When one CO molecule in amorphous SiBCN network in which 8% of the atoms are hydrogen (simulation cell Si28B24N54C8H10) (at rest in the deepest energy well of a single cell, centered 3.24 Å from the closest atom of the undisturbed matrix, with a closest contact of 2.68 Å between C and H) is calculated with r2SCAN+rVV10 (remark: the glass is a bond-switching model; for the intact gas, which may also react with the glass), the Bader charge of the molecule is -0.02 e, the bond length in the molecule is 1.137 Å, the largest displacement of an atom of the glass is 0.04 Å and the strain energy of the glass is 0.00 eV. We ran r2SCAN+rVV10 on one N2 molecule in vitreous Si4O5N2 (at one cell's bottleneck, in a ring of 7 Si, 3 N and 4 O atoms, centred 2.18 Å from the nearest atom of the undisturbed glass, closest contact N to O 2.36 Å, at the transition state) (remark: a learned potential made the glass) and found that its Bader charge of the molecule is -0.08 e, its bond length in the molecule is 1.114 Å, its largest displacement of an atom of the glass is 0.41 Å and its strain energy of the glass is 0.82 eV. When one triplet O2 molecule in ordinary-density a-SiO2 constructed with a bond-switching algorithm (static geometry at the minimum-energy site of one simulation cell, centre 3.02 Å from the closest atom of the guest-free glass, closest contact O···O = 3.02 Å) is calculated with r2SCAN+rVV10 (remark: the glass is a bond-switching model; the search can miss sites where the gas takes an electron or reacts), the Bader charge of the molecule is -0.02 e, the share of the free molecule's spin that stays on it is 0.99, the bond length in the molecule is 1.224 Å, the largest displacement of an atom of the glass is 0.04 Å and the strain energy of the glass is 0.00 eV. When one HF molecule in a-Si:H with 10 at.% H (H12Si108 model) (static geometry at the minimum-energy site of one simulation cell, centre 2.22 Å from the closest atom of the guest-free glass, closest contact H···H = 1.47 Å) is calculated with r2SCAN+rVV10 (remark: a learned potential made the glass; for the intact gas, which may also react with the glass), the Bader charge of the molecule is -0.08 e, the bond length in the molecule is 0.950 Å, the largest displacement of an atom of the glass is 0.16 Å and the strain energy of the glass is 0.03 eV.